DFT results

Compound & Space group & Functional & Effective mass of electrons [mₑ] \\
\hline
HfZn$_2$GeO$_6$ & R3 & GGA-PBE & 0.30 \\
ScInAl2O6 & P-3m1 & LDA & 0.44 \\